Calculated properties

triclinic Ag2InAlS2Se2 (space group P1, No. 1) was studied in GGA-PBEsol, where its m_e* equals 0.11 m0. Within GGA-PBEsol, tetragonal ZrInSi2 (space group P4/mmm, No. 123) is found to have an out-of-plane (c-axis) ρλ product of 8.024 10⁻¹⁶ Ω m². tetragonal MgCd3Te4 (space group I-42m, No. 121) was studied in HISS+SOC, where its calculated energy band gap equals 1.97 eV. Within WC, tetragonal NbCu3 (space group P4/mmm, No. 123) is found to have a density of states within about 0.2 eV of the Fermi energy of 0.514 states/eV per atom and a mean magnitude of the group velocity on the Fermi surface of 5.412 10⁵ m/s. Experimentally, unstrained NbCr2 (Fd-3m) has a density of 7.76 g/cm³. Within r²SCAN, cubic Laves phase NbCr2 (under uniaxial strain of -1.2% in the [110] direction) is found to have a mass per unit volume of 7.938 g/cm^3, a mean nearest-neighbour (NN) spacing of 2.569 Å, a d_min(Cr–first shell) of 2.415 Å, a maximum distance from Cr to its first-shell neighbors of 2.452 Å and a mean transverse normal strain of 0.451 %. Within r²SCAN, rhombohedral Rh4Bi4Se3S (space group R3, No. 146) (under uniaxial strain of -0.8% in the [11-20] direction) is found to have a lowest ω_opt(Γ) (< 0 if imaginary) of 79.42 cm^-1. Within r2SCAN+rVV10, ScGe2SbSe5 (space group P3m1) is found to have a mean atomic volume of 25.0 A^3/atom. Sn4Ge7Si (space group P3m1) (-3% biaxial strain in the (0001) plane, other dimensions held) was studied in HSE (remark: doubtful), where its density of states within about 0.4 eV of the Fermi energy equals 0.123 states/eV per atom and its strain energy per atom equals 22.54 meV atom⁻¹. Within GGA-PBEsol, monoclinic In2TaNbO8 (space group P2, No. 3) (-1.5% isotropic strain within the (010) plane) is found to have a calculated energy band gap of 3.46 eV. Within AM05+U, tetragonal HgMgC4N4S4 (space group I-4, No. 82) is found to have a calculated energy band gap of 2.52 eV. trigonal W2MoGeC4 (space group P3m1, No. 156) (+1% isotropic strain within the (11-20) plane) was studied in GGA-PBEsol, where its mean atomic volume equals 12.5 A^3/atom. Within r²SCAN, orthorhombic silicon carbide (space group Pnnm, No. 58) is found to have a maximum distance from C to its first-shell neighbors of 1.610 Å. Within rVV10, VSTe (space group P3m1) (on the lattice of SnSTe) is found to have a mean nearest-neighbour (NN) spacing of 2.598 Å and an average distance from the V site to its 6 nearest neighbors of 2.675 Å. Within MS2, cubic Cs3SO4F (space group P-43m, No. 215) is found to have a formation enthalpy of -2.12 eV/atom. Within PET-MAD-S 1.6 (machine-learned potential), MoPt2-type VPt2 (+2% equibiaxial strain in (001), other strain components zero) is found to have a lowest ω_opt(Γ) (< 0 if imaginary) of 87.78 cm^-1. RbCaH2F (space group P4/mmm) was studied in GGA-PBEsol, where its lowest ω_opt(Γ) (< 0 if imaginary) equals 65.24 cm^-1. tetragonal Cu2Bi2O2SSe (space group P4mm, No. 99) was studied in r2SCAN+D3(BJ), where its formation enthalpy equals -0.78 eV/atom. Within EAM (force field), orthorhombic Zr2Co2Ni (space group Immm, No. 71) is found to have an incompressibility of 145 GPa. Within MACE-MPA-0 (machine-learned potential), trigonal LaLu2NO2 (space group P-3m1, No. 164) is found to have a second-order elastic constant C44 of 89.19 GPa, a Hill-averaged Poisson ratio of 0.246, a longitudinal wave speed c_L in a polycrystal of 5.106 km s⁻¹, a polycrystalline shear wave velocity of 2.963 km s⁻¹ and a Debye temperature Θ_D from the average sound velocity of 403.9 K. monoclinic Ca4Sn2SeS7 (space group Pm, No. 6) was studied in GGA-PBEsol, where its formation enthalpy equals -1.43 eV/atom. Within HSEsol, Hf2MoAu (space group P4/mmm) is found to have a density of states within about 0.2 eV of the Fermi energy of 0.613 states/eV per atom and a mean magnitude of the group velocity on the Fermi surface of 4.672 10⁵ m/s. Within GGA-PBEsol, tetragonal AgTlTe (space group P4/nmm, No. 129) (remark: without LO-TO splitting) is found to have a highest phonon wavenumber at q = 0 (without LO–TO splitting) of 112 cm^-1. B2Al2NAsP2 (space group C2) was studied in HISS, where its calculated energy band gap equals 1.19 eV. orthorhombic Zr2Fe2Al (space group Immm, No. 71) was studied in v2-sregTM, where its density of states within about 0.2 eV of the Fermi energy equals 0.704 states/eV per atom.